Simulation summary

orthorhombic WMoC (No. 29) / vdW-DF2 / density of states within about 0.4 eV of the Fermi level: 0.546 states/eV per atom
tetragonal Bi8O8Te3S (No. 123) / SCAN+rVV10 / density of states within about 0.4 eV of the Fermi level: 0.036 states/eV per atom
Ti2Co2SiGe (Pm), Pm order with 42% unlike pairs / HSE12s / density of states within about 0.4 eV of the Fermi level: 0.474 states/eV per atom
Cr2NiAu (P4/mmm), -1.2% uniaxial strain along [110] / rev-vdW-DF2 / density of states within about 0.4 eV of the Fermi level: 1.059 states/eV per atom / largest spin moment on one atom: 2.053 μB
tetragonal PtNiAl2 (No. 123), P4/mmm order with 67% unlike pairs / DFT-PBEsol / density of states within about 0.4 eV of the Fermi level: 0.422 states/eV per atom
monoclinic HfCrNb2C4 (No. 12), spins ferromagnetic / DFT-PBEsol / density of states within about 0.4 eV of the Fermi level: 0.403 states/eV per atom / spin polarisation near the Fermi level: 15.55 % / largest spin moment on one atom: 1.824 μB
triclinic C8H8O2Te2 (No. 2), at 3 GPa / HSE06+D3(BJ) / density of states within about 0.4 eV of the Fermi level: 0.064 states/eV per atom
rhombohedral Ba2SrRu3O9 (No. 166) / rSCAN / density of states within about 0.4 eV of the Fermi level: 0.591 states/eV per atom
orthorhombic CdSnAs2 (No. 38) / DFT-PBEsol / density of states within about 0.4 eV of the Fermi level: 0.206 states/eV per atom
monoclinic Cr3WTi2C6 (No. 12) / AM05 / density of states within about 0.4 eV of the Fermi level: 0.649 states/eV per atom / spin polarisation near the Fermi level: 34.39 % / largest spin moment on one atom: 1.385 μB
orthorhombic Hf6CrOsRu4 (No. 71) / DFT-PBEsol / density of states within about 0.4 eV of the Fermi level: 0.539 states/eV per atom / spin polarisation near the Fermi level: -37.08 % / largest spin moment on one atom: 1.007 μB
monoclinic Mn3IrRhSe8 (No. 8), at 4 GPa / HSEsol (remark: not the ground state; doubtful: this method may have relaxed the cell to another structure than the given one) / density of states within about 0.4 eV of the Fermi level: 0.189 states/eV per atom / spin polarisation near the Fermi level: 81.68 % / largest spin moment on one atom: 4.429 μB